r2SCAN+rVV10 predicts that a surface Cu atom (bonded to 9 Cu, and to Cl of the adsorbate; 0.1 Å above the adsorbate-free surface's top heavy atom; one of 3 alike) beside intact adsorbed Al2Cl6 on adsorbate-free Cu (111) facet (1.14 nm⁻² coverage) (remark: partly dissociated, with a bond stretched by over 18%; at best metastable, as a reacted form is lower) has a shortest Cu-Cu bond distance of 2.52 Å, an upper end of the Cu–Cu bond-length range of 2.55 Å and a length of the Cu-Cl bond to the adsorbed species of 2.56 Å.